AMSET without the carriers' screening of phonons (r2SCAN's bands fitted to HSE06's, with spin-orbit coupling) run on Mg₃SeS₂ (C2/c, monoclinic), temperature: 900, bands: hse06, carriers: holes, doping: 19 finished: AMSET thermopower at 900 K for 10¹⁹ cm⁻³ hole doping = 547 μV K⁻¹, AMSET power factor S²σ at optimal hole doping at 900 K = 8.0 μW/(cm K²), p-type PF_max (AMSET, best axis, 900 K) = 8.9 μW/(cm K²), best-to-worst-axis S²σ ratio at 900 K from AMSET, at the hole concentration that maximises the best-axis S²σ = 1.3, figure of merit zT at 900 K and optimal hole doping, using an assumed value of κl = 0.52
r2SCAN run on tetragonal TaRu finished: density = 14.91 g cm⁻³, energy above the convex hull of competing phases = 77 meV atom⁻¹, cohesive energy Ec = 7.45 eV per atom, DOS at EF = 0.92 per eV per atom; vs lab value: density = 14.83 g/cm³ (L1_0)
r2SCAN+rVV10 run on Hg₂BeTe₃ (Cc, monoclinic) finished: net spin moment = 0.00 Bohr magnetons per atom
r2SCAN+rVV10 run on La₅In₂Te₂ (Cmce, orthorhombic) finished: density = 6.56 g cm⁻³, energy above the convex hull of competing phases = 16 meV atom⁻¹, cohesive energy Ec = 4.62 eV per atom, DOS at EF = 0.72 per eV per atom